Computed values

Formula & Space group & Case & Method & Remark & Electronic density of states near the Fermi level (within about 0.2 eV) [states/eV per atom] \\
\hline
Ta$_{2}$Ti$_{3}$C$_{5}$(010) slab & Immm & 6.5 Å slab & DFT (PBEsol) & - & 0.285 \\
YGa$_{3}$Al$_{2}$(11$\bar{2}$0) slab & P$\bar{3}$m1 & 11.3 Å slab & r2SCAN meta-GGA & - & 0.485 \\
Y$_{3}$CuAl$_{3}$Si$_{2}$(10$\bar{1}$0) slab & P$\bar{6}$2m & 11.9 Å slab & HSE06 hybrid DFT & doubtful & 0.401 \\
ScTaS$_{4}$ & P2/m & - & rev-vdW-DF2 & - & 0.091 \\
MoRu$_{2}$Ni(100) slab & Imm2 & 4.1 Å slab & r2SCAN+rVV10 & doubtful & 1.178 \\
IrRh$_{3}$(111) slab & Pm$\bar{3}$m & 8.8 Å slab & HSE06 hybrid DFT & doubtful & 1.038 \\
Cu$_{3}$SbTe$_{4}$(100) slab & I$\bar{4}$2m & 9.0 Å slab & DFT (PBEsol) & doubtful: the average over energy may be far from the value at the Fermi level itself, and can even change the other way & 0.667 \\
HfZrAuAg(110) slab & P4mm & 12.2 Å slab & SCAN+rVV10 & - & 0.614 \\
HgSb$_{2}$ & I4$_{1}$/amd & - & DFT-LDA & doubtful & 0.414 \\
lanthanum monoantimonide (LaSb) & P4/mmm & (110) surface plane, 14.6 Å slab & r2SCAN meta-GGA & doubtful & 0.396 \\
RuIrPd(11$\bar{2}$0) slab & P3m1 & 8.1 Å slab & r2SCAN+SOC & - & 1.213 \\
Sr$_{3}$PdP$_{4}$(010) slab & Immm & 13.6 Å slab & DFT (PBEsol) & - & 0.396 \\